scheelite-type zirconium orthosilicate by WC => calculated maximum bandgap in the neighbourhood of the Fermi energy 4.206 eV, calculated HOMO-LUMO gap 4.206 eV; vs lab value: ZrSiO4 (body-centred tetragonal, I41/amd): band gap = 6.5 eV (approximate experimental value)
orthorhombic FGaS [Pnnm, #58] by evGW0@r2SCAN => calculated maximum bandgap in the neighbourhood of the Fermi energy 5.554 eV, calculated HOMO-LUMO gap 5.554 eV
In5Al3P7Sb [Pm], As substituting for P (site 7 of 7), 1 in 14 by DSH => calculated maximum bandgap in the neighbourhood of the Fermi energy 1.406 eV, calculated HOMO-LUMO gap 1.406 eV
orthorhombic AgLaS2SrTe [Cmcm, #63] by PBEsol => calculated maximum bandgap in the neighbourhood of the Fermi energy 1.054 eV, calculated HOMO-LUMO gap 1.054 eV
monoclinic Ba2Hf3O8 [C2/m, #12], P incorporated on the O sublattice (P_O) (site 1 of 3), sublattice concentration 1/16 by PBEsol => calculated maximum bandgap in the neighbourhood of the Fermi energy 2.271 eV, calculated HOMO-LUMO gap 0.033 eV
Al2TaNbO8 [Cm], N substituting for O (site 8 of 8), 4.17% N by HSE06 => calculated maximum bandgap in the neighbourhood of the Fermi energy 2.672 eV, calculated HOMO-LUMO gap 2.672 eV, total spin magnetic moment of the cell 1 Bohr magnetons, highest spin moment of any atom 0.596 Bohr magnetons
monoclinic Mg3O7Zn4 [C2/m, #12], neutral Zn vacancy (V_Zn) (site 1 of 2), 42-atom host supercell by DD-RSH-CAM => calculated maximum bandgap in the neighbourhood of the Fermi energy 3.385 eV, calculated HOMO-LUMO gap 1.873 eV, total spin magnetic moment of the cell 2 Bohr magnetons, highest spin moment of any atom 0.694 Bohr magnetons
CsRbHgTe [F-43m] by HSE06 => calculated maximum bandgap in the neighbourhood of the Fermi energy 2.545 eV, calculated HOMO-LUMO gap 2.545 eV